{"compound": "amorphous HfO2 with 6.7 OH per nm²", "system": "F atom (bonded to Hf; accepting an H bond from O) of intact adsorbed HfF4, coverage 0.84 per nm²", "method": "r2SCAN+rVV10", "remark": "one small patch, and a learned potential made the glass", "r(F-Hf) [Å]": 1.95, "H···A contact length of the accepted hydrogen bond (D = O) [Å]": 1.81, "vertical position with respect to the top non-H surface atom prior to adsorption [Å]": 0.0}
{"compound": "Mo(110), with half a layer of O in threefold hollows (2×1)", "system": "F atom (bonded to Hf, and to Mo of the surface; one of 2 alike) of intact adsorbed HfF4, coverage 0.89 per nm²", "method": "r2SCAN+rVV10", "r(F-Hf) [Å]": 2.00, "distance from adsorbate F to the bonded surface Mo atom [Å]": 2.49, "vertical position with respect to the top non-H surface atom prior to adsorption [Å]": 1.2}